- CuNbO3 in R-3c, (11-20) surface, 7.7 Å film: GGA-PBE electron affinity 4.68 eV
- SnBiSbTe₄, two-dimensional (2D) nanosheet: GGA-PBE electron affinity 4.38 eV
- monoclinic Y₂ScInN₄(010) surface in C2/m, 8.4 Å film: GGA-PBEsol electron affinity 3.09 eV
- Mg4ZnO5 in Immm, (010) surface, 8.4 Å film: PBE+D4+U electron affinity 2.07 eV
- chalcopyrite ZnGeAs2 in I-42d, (110) surface, 8.1 Å film: GGA-PBEsol electron affinity 4.55 eV; vs lab value: ZnGeAs2 (chalcopyrite, I-42d): electron affinity 4.2 eV
- GaAl₂Sb₃, (112̄0) thin film, about 9 Å thick ({110} on the underlying cubic axes): GGA-PBEsol electron affinity 4.17 eV
- triclinic Hf₄TiSnS₁₂ in P1̄, two-dimensional (2D) nanosheet, 2 layers: HSE06 hybrid DFT electron affinity 5.59 eV
- monoclinic Sn₂S₃Se in Pm, two-dimensional (2D) nanosheet, 2 layers: r2SCAN+rVV10 (remark: doubtful) electron affinity 5.19 eV
- orthorhombic Mg₂ZnO₃(001) surface in Immm, 9.1 Å film: r2SCAN meta-GGA electron affinity 2.55 eV
- monoclinic Mo₄Se₅S₃ in Cm, two-dimensional (2D) nanosheet, 1 layer: r2SCAN+D3(BJ) (remark: doubtful) electron affinity 3.99 eV
- trigonal CdZnSe₂(112̄0) surface in P3m1, 8.3 Å film: GGA-PBEsol electron affinity 4.08 eV
- PdPtBr₄, two-dimensional (2D) nanosheet: DFT-LDA (remark: doubtful) electron affinity 4.91 eV
- trigonal TlAlPAs(112̄0) surface in P3m1, 12.3 Å film: r2SCAN meta-GGA electron affinity 4.24 eV
- rhombohedral MoSeTe in R3m, two-dimensional (2D) nanosheet, 1 layer: PBE+D3(BJ) (remark: doubtful) electron affinity 3.39 eV
- rhombohedral MgZnSSe(112̄0) surface in R3m, 8.1 Å film: HSE06@PBE electron affinity 3.24 eV
- rhombohedral MgZnTe₂(112̄0) surface in R3m, 6.6 Å film: PW91 electron affinity 3.59 eV
- rhombohedral Sn₃S₅Se in R3, two-dimensional (2D) nanosheet, 1 layer: HSE06@PBE (remark: doubtful) electron affinity 5.03 eV
- zinc-blende GaP in F-43m, (110) surface, 15.4 Å film: r2SCAN meta-GGA electron affinity 4.21 eV; vs lab value: electron affinity 3.45 eV (single crystal, (110) face, cleaved surface, approximate preliminary value, photoemission)
- trigonal HgZnSeTe(112̄0) surface in P3m1, 8.6 Å film: r2SCAN meta-GGA electron affinity 4.27 eV
- rhombohedral Cd₂SeTe(112̄0) surface in R3m, 8.9 Å film: GGA-PBEsol electron affinity 4.15 eV
- Pb2SSe in P4/nmm, (100) surface, 8.6 Å film: GGA-PBE electron affinity 3.37 eV
- rhombohedral InGaS₃(101̄0) surface in R32, 3.7 Å film: vdW-DF-cx electron affinity 4.26 eV
- monoclinic Cd₄SSe₃(010) surface in Cm, 8.7 Å film: HSE06@PBE electron affinity 4.15 eV
- rutile MgF2 in P42/mnm, (001) surface, 7.6 Å film: GGA-PBEsol electron affinity 1.76 eV
- orthorhombic HInO₂(100) surface in Pmn2₁, 6.6 Å film: GGA-PBEsol electron affinity 4.96 eV
- CaFCl in P63/mmc, (11-20) surface, 7.9 Å film: r2SCAN+rVV10 electron affinity 1.23 eV
- monoclinic Bi₂Sb₂Se₃Te₃ in Cm, two-dimensional (2D) nanosheet, 3 layers: PBE+D3(BJ) (remark: doubtful) electron affinity 5.07 eV
- monoclinic ZrO₂(001) surface, 8.0 Å film: rSCAN electron affinity 3.18 eV; vs lab value: ZrO2 (phase not stated): electron affinity 2.4 eV
- monoclinic Ge₂SSe in P2₁/m, two-dimensional (2D) nanosheet, 2 layers: GGA-PBEsol electron affinity 3.59 eV
- In2Ga2AlP5 in R3m, (11-20) surface, 6.0 Å film: GGA-PBEsol electron affinity 4.90 eV
- orthorhombic Sr₃P₄(010) surface in Fdd2, 12.9 Å film: rSCAN electron affinity 2.28 eV
- monoclinic Bi₂TeSe₂ in C2/m, two-dimensional (2D) nanosheet, 1 layer: PBE+D4 electron affinity 4.67 eV